DFT results

PBEsol run on Cs4NaLiB2P4 (No. 8) finished: formation energy = -0.40 eV atom⁻¹
LDA run on Cs2YScS4 (No. 164) finished: electron effective mass m* = 0.57 m_0
mBJ run on Cu2InGaS4 (No. 121), at 4.5 GPa finished: electron effective mass m* = 0.24 m_0
r²SCAN run on Mo2Cr3C2 (No. 12) (remark: doubtful: the average over energy may be far from the value at the Fermi level itself, and can even change the other way) finished: average DOS within approximately ±0.2 eV of the Fermi level = 0.665 states/eV per atom
vdW-DF2 run on WMo3 (No. 225), at 5 GPa finished: longitudinal wave velocity of the polycrystalline aggregate = 5.934 km s⁻¹, transverse sound velocity v_t of the polycrystalline aggregate = 3.173 km s⁻¹, Θ_D (elastic) = 414.1 K
TASK run on VMo2O8 (No. 164) finished: average DOS within approximately ±0.4 eV of the Fermi level = 0.223 states/eV per atom, spin polarisation of the electronic states near the Fermi level = 99.96 %, max. atomic spin moment m_s = 1.023 μ_B
AM05 run on ε-Fe2N-type W2C, +1.6% uniaxial strain along [0001] finished: atomic volume = 12.4 Å³ per atom
AM05 run on Ti4CrMoCo2 (No. 123) finished: magnetization M = 0.06 μB/atom
HSE06 run on Mg5ZnSe3Te3 (No. 156), +0.75% biaxial strain in the (11-20) plane finished: atomic volume = 29.3 Å³ per atom
PBEsol run on Mn5Ga2Al (No. 139) (remark: not the ground state) finished: C44 = 132.9 GPa, isotropic Poisson ratio (VRH) = 0.311, longitudinal wave velocity of the polycrystalline aggregate = 5.973 km s⁻¹, transverse sound velocity v_t of the polycrystalline aggregate = 3.127 km s⁻¹, Θ_D (elastic) = 452.7 K
MACE-MPA-0 (machine-learned potential) run on Ba2Bi2Se7 (No. 74) finished: formation energy = -0.80 eV atom⁻¹
PBEsol run on SrCuInS3 (No. 63), -1.5% uniaxial strain along [001], other dimensions held finished: E_strain = 1.484 meV per atom, uniaxial stress (tension positive) = -1.443 GPa